HSE run on Pb4S3Te (Pm) finished: computed widest DOS gap near the Fermi level EF = 0.872 eV, computed gap between the highest occupied and lowest unoccupied levels = 0.872 eV
GGA-PBEsol run on Ca₂MgSbBi (Cmc2₁) finished: lowest optical phonon frequency at Γ (imaginary shown as negative) = 44.40 cm⁻¹
HSE run on Mn3ZnC (Pm-3m) finished: mean density of states in a window of roughly ±0.4 eV centred on EF = 0.180 states/eV per atom, electron spin polarization in an energy window around EF = 19.46 %, maximum local spin moment = 3.662 μ_B; vs lab value: ordered moment 1.6 μB (cubic, for Mn, ferromagnetic cubic phase, between 233 K and 380 K)
GGA-PBEsol run on A15 V₃Ir (Pm3̄n), Co_Ir, on 1 of 8 sublattice sites finished: mean density of states in a window of roughly ±0.4 eV centred on EF = 0.859 states/eV per atom
r²SCAN+D3(BJ) run on Hf₃Zr₂S₉Te (Cm), free-standing 2D crystal, 1-layer slab finished: CBM depth below vacuum = 5.1 eV
r²SCAN run on KZnSb (P6̄m2), Al_Zn, on 1 of 8 sublattice sites (remark: doubtful: the moment doesn't fit the electron count, so bands are partly filled on this k-mesh) finished: net magnetic moment of the simulation cell (spin only) = 0.667 μ_B, maximum local spin moment = 0.111 μ_B
HSE run on ordered Sc₀.₅Al₀.₅N (R3m), S_N (next to 4 Sc), on 1 of 16 sublattice sites finished: computed widest DOS gap near the Fermi level EF = 2.017 eV, computed gap between the highest occupied and lowest unoccupied levels = 1.212 eV, net magnetic moment of the simulation cell (spin only) = 1 μ_B, maximum local spin moment = 0.105 μ_B
GGA-PBEsol run on VW₃ (Fm3̄m) finished: formation energy per atom = -0.1 eV/atom
PET-OMat-S (machine-learned potential) run on Pd5Au (Cmmm) finished: lowest optical phonon frequency at Γ (imaginary shown as negative) = 101.9 cm⁻¹
HSE run on Mg3VO4 (P2/c) finished: computed widest DOS gap near the Fermi level EF = 3.337 eV, computed gap between the highest occupied and lowest unoccupied levels = 3.337 eV, maximum local spin moment = 2.579 μ_B
r²SCAN run on CuAsSe₂ (Pna2₁), (100) facet, 11.4 Å slab (remark: doubtful: the cell's symmetry or starting geometry may have kept it from a lower structure) finished: surface energy γ = 0.2 J/m2
r²SCAN run on Nb2Mo4IrRh (Pm) finished: volume = 16 Å^3/atom
HSE run on Fe₄Co₃PtNi₂ (Amm2), (010) facet, 5.4 Å slab (remark: doubtful: it includes the strain energy of another functional's geometry) finished: surface energy γ = 1.9 J/m2
HSE run on Nb2CSi (P63/mmc) finished: mean density of states in a window of roughly ±0.2 eV centred on EF = 0.276 states/eV per atom
v2-sregTM run on TiSi (Cmmm), (100) surface, 9.0 Å film finished: WF = 3.9 eV
GGA-PBEsol run on YbAu₂ (I4/mmm), (110) facet, 12.9 Å slab finished: WF = 3.5 eV
LDA (VWN) run on Y₂Zr₂N₃ (C2/m), (001) facet, 11.1 Å slab (remark: doubtful: it includes the strain energy of another functional's geometry) finished: surface energy γ = 1.9 J/m2
r²SCAN0 run on InSn₂Br₅ (Fmmm), Zn_In, on 1 of 4 sublattice sites (remark: doubtful: the cell's symmetry or starting geometry may have kept it from a lower structure) finished: computed widest DOS gap near the Fermi level EF = 2.341 eV, computed gap between the highest occupied and lowest unoccupied levels = 2.341 eV
GGA-PBEsol run on Ruddlesden-Popper Sr₂TiO₄, (100) facet, 3.9 Å slab finished: surface energy γ = 0.9 J/m2
rVV10 run on HfNbSeTe₃ (Pm) finished: mean density of states in a window of roughly ±0.4 eV centred on EF = 0.540 states/eV per atom
r²SCAN+rVV10 run on Rb₂AgCrCl₆ (Fm3̄m), Ag_Cr (q = 0), supercell size: 40 atoms finished: maximum local spin moment = 2.831 μ_B
HSE run on FePd₈CuNi (Cm) (remark: doubtful: it includes the strain energy of another functional's geometry) finished: formation energy referenced to the C2/m phases of FePd₈Cu₂ and FePd₈Ni₂ = -3.432 meV per atom
r²SCAN run on Ta₂PtPd₄ (C2/m), (100) facet, 8.9 Å slab finished: WF = 4.5 eV
PET-OMAD-S (machine-learned potential) run on Ca₃IrIn₃Ge₂ (P6̄2m) finished: GH = 37.63 GPa, E_Hill = 94.45 GPa, c11 = 106.0 GPa, c12 = 29.05 GPa, c13 = 53.18 GPa, c33 = 97.76 GPa
r²SCAN+D3(BJ) run on ScInS₂ (P6₃/mmc), Sb_S, on 1 of 16 sublattice sites (remark: doubtful: the cells may differ in a second way, such as a distortion that only some of them made, so their differences needn't come from the stated change) finished: substitutional energy = 3.0 eV
N12 run on PtSeTe (C2/m), Br substituting for Te, 1 in 12 finished: mean density of states in a window of roughly ±0.4 eV centred on EF = 0.376 states/eV per atom
r²SCAN run on WPd4 (R-3m), (10-11) surface, 4.8 Å film finished: mean density of states in a window of roughly ±0.2 eV centred on EF = 1.198 states/eV per atom
OFR2 run on TiNb₃ (Fm3̄m) finished: mean density of states in a window of roughly ±0.2 eV centred on EF = 1.795 states/eV per atom, mean carrier speed at the Fermi energy = 3.999 10⁵ m/s
GGA-PBEsol run on Li₅CuO₄ (C2/m), (100) facet, 4.5 Å slab finished: CBM depth below vacuum = 4.5 eV
HSE run on BaZnAl3 (I-4m2) finished: mean density of states in a window of roughly ±0.2 eV centred on EF = 0.298 states/eV per atom
GGA-PBEsol run on Sn2Se3 (R-3c), (0001) surface, 6.5 Å film finished: surface energy γ = 0.2 J/m2
r²SCAN run on CaAl₂Se₄ (I422), (100) facet, 7.4 Å slab finished: CBM depth below vacuum = 3.0 eV